Simulation summary

HfZrV2S8 (space group No. 10) ([010]–[100] shear strain: +6.75%) was studied in TPSS, where its magnetization M equals 0.17 μB per atom.